Simulation summary

crystal	case	functional	enthalpy of mixing from the two-dimensional end members HfZrSnSe$_{6}$ and HfZrSnS$_{6}$ of the same structure type [meV per atom]
HfS$_{5}$SeSnZr	ultrathin sheet	optB88-vdW	12.97